Formula  Symmetry  Case  measured  Functional  Remark  Result
RuCaSi2  P4/mmm  -  -  DFT-PBEsol  -  wavenumber of the lowest-lying optical phonon at the Brillouin zone centre (negative if imaginary) 104.2 cm-1
PtPbS2Se2  Imm2  -  -  PET-OMat-S (machine-learned potential)  -  wavenumber of the lowest-lying optical phonon at the Brillouin zone centre (negative if imaginary) 36.07 cm-1
AgCu7  Fm-3m  -  -  DFT-PBEsol  -  wavenumber of the lowest-lying optical phonon at the Brillouin zone centre (negative if imaginary) 94.05 cm-1
ZnHgS2  I-42d  at 4.5 GPa  -  Stillinger-Weber (force field)  -  wavenumber of the lowest-lying optical phonon at the Brillouin zone centre (negative if imaginary) 83.82 cm-1
IrNdSi3  I4mm  on the lattice of NdCoSi3  -  DFT-PBEsol  -  wavenumber of the lowest-lying optical phonon at the Brillouin zone centre (negative if imaginary) 120.3 cm-1
Na3K2H5  C2/m  -  -  DFT-PBEsol  -  wavenumber of the lowest-lying optical phonon at the Brillouin zone centre (negative if imaginary) 82.72 cm-1; mean high-frequency relative permittivity 3.062; zero-frequency electronic refractive index (directional average) 1.750
germanium diphosphide  Pa-3  -  -  DFT (LDA)  -  wavenumber of the lowest-lying optical phonon at the Brillouin zone centre (negative if imaginary) 90.83 cm-1
Zn3MgCd2Se6  P1  -  -  DFT (r2SCAN)  -  wavenumber of the lowest-lying optical phonon at the Brillouin zone centre (negative if imaginary) 43.80 cm-1; mean high-frequency relative permittivity 6.020; zero-frequency electronic refractive index (directional average) 2.454
β-lead dioxide  -  -  -  PET-OMAD-S (machine-learned potential)  -  wavenumber of the lowest-lying optical phonon at the Brillouin zone centre (negative if imaginary) -85.57 cm-1
HgCu2GeS2Te2  Fmm2  +1.6% biaxial strain in the (010) plane, other dimensions held  -  PET-OMat-S (machine-learned potential)  -  wavenumber of the lowest-lying optical phonon at the Brillouin zone centre (negative if imaginary) 17.45 cm-1
Li3Ba2Ge  R-3m  -  -  DFT (r2SCAN)  doubtful: it relaxed to a cell whose proportions differ from the given one's by over 8%  wavenumber of the lowest-lying optical phonon at the Brillouin zone centre (negative if imaginary) -97.31 cm-1
cubic perovskite BaMoO3  Pm-3m  -  -  DFT-PBEsol  -  wavenumber of the lowest-lying optical phonon at the Brillouin zone centre (negative if imaginary) 138.9 cm-1
InSnSeS  R3m  -  -  SevenNet-0 (machine-learned potential)  -  wavenumber of the lowest-lying optical phonon at the Brillouin zone centre (negative if imaginary) 27.15 cm-1
CuLa2O2  I4/mmm  -  -  hybrid DFT (HSE06)  -  wavenumber of the lowest-lying optical phonon at the Brillouin zone centre (negative if imaginary) 62.09 cm-1
cubic barium zirconate  Pm-3m  +4.5% shear strain between [110] and [001]  unstrained BaZrO3 (Pm-3m): electronic permittivity 4  DFT (r2SCAN)  -  wavenumber of the lowest-lying optical phonon at the Brillouin zone centre (negative if imaginary) 85.38 cm-1; mean high-frequency relative permittivity 4.492; zero-frequency electronic refractive index (directional average) 2.119
GaZnMg6  I4/mmm  -  -  DFT-PBEsol  -  wavenumber of the lowest-lying optical phonon at the Brillouin zone centre (negative if imaginary) 77.56 cm-1
β-hafnium molybdate  -  -  -  HISS  -  wavenumber of the lowest-lying optical phonon at the Brillouin zone centre (negative if imaginary) 70.38 cm-1
Al2CO  R-3m  -  -  PET-OMat-S (machine-learned potential)  -  wavenumber of the lowest-lying optical phonon at the Brillouin zone centre (negative if imaginary) 143.9 cm-1; average lattice thermal conductivity at 300 K 11.37 W m-1 K-1; 300 K lattice thermal conductivity (LTC) transverse to the c axis 11.84 W m-1 K-1; lattice contribution to the c-axis thermal conductivity at 300 K 10.43 W m-1 K-1; directionally averaged lattice thermal conductivity at 300 K without isotope scattering 11.38 W m-1 K-1
CsHS  P21/m  on the lattice of CsHSe  -  r²SCAN+D3(BJ)-ATM  -  wavenumber of the lowest-lying optical phonon at the Brillouin zone centre (negative if imaginary) 28.38 cm-1; mean high-frequency relative permittivity 2.598; zero-frequency electronic refractive index (directional average) 1.612
SnSi3  Pmmn  -1.5% biaxial strain in the (010) plane  -  PET-OMat-S (machine-learned potential)  -  wavenumber of the lowest-lying optical phonon at the Brillouin zone centre (negative if imaginary) 72.18 cm-1
V2CN  P3m1  on the lattice of Ta2CN  -  PET-OMat-S (machine-learned potential)  -  wavenumber of the lowest-lying optical phonon at the Brillouin zone centre (negative if imaginary) 152.8 cm-1
Fe2YGeSi  I4mm  +0.75% biaxial strain in the (001) plane  -  DFT (r2SCAN)  doubtful: it relaxed to a cell whose proportions differ from the given one's by over 8%  wavenumber of the lowest-lying optical phonon at the Brillouin zone centre (negative if imaginary) 124.1 cm-1
MoNa2O2S2  C2/c  -  -  hybrid DFT (HSE06)  -  wavenumber of the lowest-lying optical phonon at the Brillouin zone centre (negative if imaginary) 49.46 cm-1
CuF3  C2/m  -  -  PET-OMat-S+D3(BJ) (machine-learned potential)  -  wavenumber of the lowest-lying optical phonon at the Brillouin zone centre (negative if imaginary) 150.3 cm-1